Calculated properties

Crystal; Symmetry; Case; Theory; Remark; Mean atomic volume [Å3/atom]
TiSnS4; Pc; +2.4% biaxial strain in the (001) plane; PET-OMat-S (machine-learned potential); doubtful: it relaxed to a cell whose proportions differ from the given one's by over 8%; 22.0
monoclinic NbAlLu4O10; Cc; +4.5% biaxial strain in the (001) plane; DFT (PBE); -; 15.4
AuCuSn8; C222; +0.8% uniaxial strain along [010]; DFT (PBE); -; 25.6
NaSb3O9; P6/mmm; -; DFT (PBE); -; 14.9
trigonal Hg2Cd4STe5; P3m1; -1% uniaxial strain along [0001]; Stillinger-Weber (force field); -; 32.1
tetragonal Al4GaP5; I-4m2; -0.5% biaxial strain in the (001) plane; AM05; -; 20.5
HgCuAs; P4/nmm; at 1.5 GPa; DFT (PBE); -; 18.6
GaB3N2Sb2; Pmm2; -; rVV10; -; 16.0